Simulation summary

Formula, Space group, Theory, Result
MgZr5In6, #12, r²SCAN, second-order elastic constant C44 61.5 GPa; second-order elastic constant C55 40.6 GPa; second-order elastic constant C66 52.0 GPa; second-order elastic constant C15 -7.8 GPa; second-order elastic constant C25 -5.4 GPa; second-order elastic constant C35 11.8 GPa
CaAuSb, P63/mmc, r²SCAN, second-order elastic constant C11 143 GPa; second-order elastic constant C12 78.9 GPa; second-order elastic constant C13 21.7 GPa; second-order elastic constant C33 66.1 GPa; second-order elastic constant C44 19.4 GPa